DFT results

Q: What does CCSD(T) at the basis limit give for H₃Si–GeH₃ bond insertion by SnCl₂?
A: The E(TS) − E(separated reactants) for insertion is 140.77 kJ mol⁻¹ and the reaction energy ΔE is -31.94 kJ mol⁻¹.

Q: What does ωB97M-V (PySCF) give for the insertion of B(OH) into H3Si-GeH3?
A: The E(TS) − E(separated reactants) for insertion is 65.56 kJ mol⁻¹.

Task: estimate the CCSD(T) (Psi4, basis: cc-pV(T+d)Z) result for H₃Si–NH₂ bond insertion by AlF.
Answer: E(TS) − E(separated reactants) for insertion 70.87 kJ mol⁻¹

Task: estimate the CCSD(T) (Psi4, basis: cc-pV(T+d)Z) result for H₃Si–SiH₃ bond insertion by CF₂.
Answer: E(TS) − E(separated reactants) for insertion 65.15 kJ mol⁻¹

Task: estimate the CCSD(T) at the basis limit result for H₃Sn–OH bond insertion by BF.
Answer: E(TS) − E(separated reactants) for insertion 21.36 kJ mol⁻¹ and reaction energy ΔE -305.63 kJ mol⁻¹

Task: estimate the ωB97M-V (PySCF) result for the insertion of AlCl into H3Si-SnH3.
Answer: E(TS) − E(separated reactants) for insertion 101.94 kJ mol⁻¹

Task: estimate the ωB97M-V (Psi4) result for H₃C–SnH₃ bond insertion by SiH(CH₃).
Answer: E(TS) − E(separated reactants) for insertion 23.18 kJ mol⁻¹

Q: What does CCSD(T) at the basis limit give for H₃Si–OH bond insertion by GeHF?
A: The E(TS) − E(separated reactants) for insertion is 54.12 kJ mol⁻¹ and the reaction energy ΔE is -64.67 kJ mol⁻¹.